According to PBEsol, SrRhSb (space group P63/mmc) has a density of states within about 0.2 eV of the Fermi energy of 0.853 states/eV per atom, an isotropically averaged Drude plasma energy of 4.432 eV, an unscreened plasma energy in the basal plane of 5.150 eV, an intraband plasma energy for polarisation parallel to the c axis of 2.425 eV, a ρ0λ averaged over transport directions of 14.71 10⁻¹⁶ Ω m² and a basal-plane ρλ of 11.68 10⁻¹⁶ Ω m².
According to r2SCAN, Ti2Ga (space group P-62m) has a density of states within about 0.2 eV of the Fermi energy of 0.687 states/eV per atom, an isotropically averaged Drude plasma energy of 2.676 eV, an unscreened plasma energy in the basal plane of 2.816 eV, an intraband plasma energy for polarisation parallel to the c axis of 2.371 eV, a ρ0λ averaged over transport directions of 20.51 10⁻¹⁶ Ω m² and a basal-plane ρλ of 20.95 10⁻¹⁶ Ω m².
According to r2SCAN, D1a MoNi4 (+1.5% biaxial strain in the (001) plane) has a density of states within about 0.2 eV of the Fermi energy of 0.954 states/eV per atom, an E(ε) − E(0) of 3.753 meV atom⁻¹ and an average in-plane stress (tensile positive) of 3.628 GPa.
At the r2SCAN level, In3Al2N2As3 (space group R3m) shows a density of states within about 0.2 eV of the Fermi energy of 0.066 states/eV per atom.
According to LAK, SrZn2GaSi (space group I4mm, no. 107) has a density of states within about 0.2 eV of the Fermi energy of 0.230 states/eV per atom.
At the HSE06 level, NbNi4Ga (space group C2/m, no. 12) (+1% biaxial strain in the (010) plane) (remark: doubtful: it relaxed to a cell whose proportions differ from the given one's by over 8%) shows a density of states within about 0.2 eV of the Fermi energy of 0.443 states/eV per atom, an E(ε) − E(0) of 1.009 meV atom⁻¹ and an average in-plane stress (tensile positive) of 1.182 GPa.
At the OFR2 level, Cu3Si (space group Pm-3m) shows a density of states within about 0.2 eV of the Fermi energy of 0.286 states/eV per atom and an average vF of 9.698 10⁵ m/s.
At the HSE12s+SOC level, Hf2TiTe6 (space group P-3m1) (+1% biaxial strain in the (0001) plane) shows a density of states within about 0.2 eV of the Fermi energy of 0.208 states/eV per atom.
According to PBEsol, LuCu2In (space group Fm-3m, no. 225) (on the lattice of LuAu2In) has a density of states within about 0.2 eV of the Fermi energy of 0.406 states/eV per atom, an average vF of 7.127 10⁵ m/s, an isotropically averaged Drude plasma energy of 5.221 eV and a ρ0λ averaged over transport directions of 13.97 10⁻¹⁶ Ω m².
According to LDA, L21 ScCu2In (+1% biaxial strain in the (001) plane) has a density of states within about 0.2 eV of the Fermi energy of 0.353 states/eV per atom, an average vF of 5.945 10⁵ m/s, an E(ε) − E(0) of 1.462 meV atom⁻¹ and an average in-plane stress (tensile positive) of 1.344 GPa.
According to HISS, Ga3Al2N3Sb2 (space group R3m, no. 160) (remark: doubtful) has a density of states within about 0.2 eV of the Fermi energy of 0.133 states/eV per atom.
At the LDA level, TiAg5 (space group P4/mmm) (on the lattice of HfAg5) shows a density of states within about 0.2 eV of the Fermi energy of 0.717 states/eV per atom and a maximum local spin moment of 0.000 μ_B.
According to HSE06, fluorite-type NiSi2 (+2.25% biaxial strain in the (110) plane, other dimensions held) has a density of states within about 0.2 eV of the Fermi energy of 0.244 states/eV per atom, an average vF of 7.871 10⁵ m/s, an E(ε) − E(0) of 14.74 meV atom⁻¹ and an average in-plane stress (tensile positive) of 7.812 GPa.
At the HISS+SOC level, Ti2VMoN2 (space group Imm2, no. 44) (-3% uniaxial strain along [001]) shows a density of states within about 0.2 eV of the Fermi energy of 0.391 states/eV per atom.
At the HSE12 level, Zr2CSi (space group P6_3/mmc, no. 194) shows a density of states within about 0.2 eV of the Fermi energy of 0.253 states/eV per atom.
According to r²SCAN+SOC, Ag2CuSiTe4 (space group I-42m) (+3% uniaxial strain along [001], other dimensions held) has a density of states within about 0.2 eV of the Fermi energy of 0.458 states/eV per atom, an E(ε) − E(0) of 5.507 meV atom⁻¹ and an applied uniaxial stress (σ > 0 for tension) of 2.011 GPa.